At the r²SCAN+rVV10 with HSE06 band edges level, a native Bi interstitial (Bi(i)) in Ba1 Bi2 Mg2 (space group P-3m1) (at the allowed chemical potentials that minimize its formation energy) (remark: further charges may be stable) shows a ΔEf(q = +3) with the Fermi energy at the VBM of 1.04 eV, a ΔEf(q = +2) with the Fermi energy at the VBM of 1.18 eV, a ΔEf(q = +1) with the Fermi energy at the VBM of 1.53 eV, a ΔEf(q = 0) with the Fermi energy at the VBM of 2.27 eV, a ΔEf(q = -1) with the Fermi energy at the VBM of 3.24 eV and a ΔEf(q = -2) with the Fermi energy at the VBM of 4.42 eV. At the r²SCAN with HSE06 band edges level, a native Nb interstitial (Nb(i)) in Mg3 Nb2 O8 (space group Cmce) shows a no. of unpaired electrons for defect charge -1 of 0.00, a no. of unpaired electrons for defect charge -2 of 1 and a no. of unpaired electrons for defect charge -3 of 0.00. At the HSE06 level, the (001) surface of CaNiP2O7 (space group P-1) (ending in 2 O over O, from the bulk band edges) shows an ionisation energy of 8.58 eV. According to r²SCAN, the dilute limit of In doping in ThSi2-type yttrium disilicide (space group I41/amd) (remark: it replaces Si) has an enthalpy of solution at saturation of 0.63 eV, a volume change of 12.0 Å³ per solute atom and a strongest impurity–vacancy binding energy (vacancy on a neighbouring site) of 0.52 eV. At the r²SCAN with HSE06 band edges level, a native Si interstitial (Si(i)) in high-pressure clinoenstatite (magnesium metasilicate) (at the allowed chemical potentials that minimize its formation energy) shows a ΔEf(q = +4) with the Fermi energy at the VBM of -6.63 eV, a ΔEf(q = +3) with the Fermi energy at the VBM of -4.32 eV, a ΔEf(q = +2) with the Fermi energy at the VBM of -0.81 eV, a ΔEf(q = +1) with the Fermi energy at the VBM of 3.80 eV, a ΔEf(q = 0) with the Fermi energy at the VBM of 7.81 eV and a ΔEf(q = -1) with the Fermi energy at the VBM of 12.86 eV. At the r²SCAN with HSE06 band edges level, S on P's site in Ag2Cd3P10 (space group R3m) (site 9b at 0.18 0.82 0.24) shows a (0/+) donor level above the valence band of 1.21 eV, a (0/+) donor level below the conduction band of 0.32 eV, a (-/0) acceptor level above the valence band of 1.23 eV and a (-/0) acceptor level below the conduction band of 0.29 eV. At the HSE06 level, bixbyite lanthanum oxide(110) (LaO2-terminated, with O beneath, from the bulk band edges) shows an ionisation energy of 5.12 eV. At the r²SCAN+rVV10 level, the (001) face of potassium oxopentachloromolybdate(V) (space group Pnma) (Cl-terminated, with OCl and Cl beneath) shows a displacement of surface chlorine atoms away from the middle of the slab of -0.10 Å. According to r²SCAN with HSE06 band edges, an In vacancy defect (Vac(In)) in F4 In1 Sc1 (space group C2/c) (at the allowed chemical potentials that minimize its formation energy) has a formation energy with the Fermi level at midgap of -0.15 eV. According to r²SCAN with HSE06 band edges, Se on P's site in BaPt2P3 (space group P21/c) (site 4e at 0.07 0.12 0.57, in the growth that favours it most) has a formation energy with the Fermi level at midgap of 1.31 eV. At the r²SCAN+rVV10 level, Ba6 Bi3 O2 (space group I4/mmm) shows a nearest-neighbour bond length d(Ba–O) of 2.53 Å and a nearest-neighbour bond length d(Ba–Bi) of 3.60 Å. At the HSE06 level, Ba3 Ca1 O9 Ru2(01-11) (space group P-3m1) (O-terminated, with Ba3O beneath, from the bulk band edges) shows an electron affinity χ of 1.92 eV.